Task: estimate the hybrid DFT (HSE06) result for Sr2IrIn2 (space group C2/m, No. 12).
Answer: volume 29.1 A^3/atom

Q: What does DFT (r2SCAN) give for Cs3ClBr2 (space group P-3m1, No. 164)?
A: The volume is 46.9 A^3/atom.

Q: What does MACE-MPA-0 (machine-learned potential) give for Ta3V3Pt2 (space group R32, No. 155)?
A: The volume is 15.9 A^3/atom.

Task: estimate the DFT-PBEsol result for Ti2N2S (space group Cmc2_1, No. 36).
Answer: volume 17.7 A^3/atom